DFT results

La6Ru2Ag in C2/m, no. 12 by DFT-r2SCAN → unscreened plasma energy of free electrons 2.41 eV, least unscreened plasma energy over polarisations 2.16 eV, lowest plasmon 12.21 eV, sunlight absorbed by an opaque piece 41 %, daylight through a 10 nm film 20 %, width of hyperbolic range 0.00 eV
Fr2AgCl7 in I4/mmm, no. 139 by r²SCAN+rVV10 → electrons per atom (filled shells, Ag 4d) 9.3, band centre from the valence band top (filled shells, Ag 4d) -3.95 eV, electrons per atom (filled shells, Cl 3p) 5.4, band centre from the valence band top (filled shells, Cl 3p) -1.60 eV